1. GaP, phosphorus vacancy (V_P), charge state -2, total spin 1/2, approximate point group C2: HSE06 (remark: this charge is never the stable one) total net spin on gallium atoms 0.62 electrons, total net spin on phosphorus atoms 0.38 electrons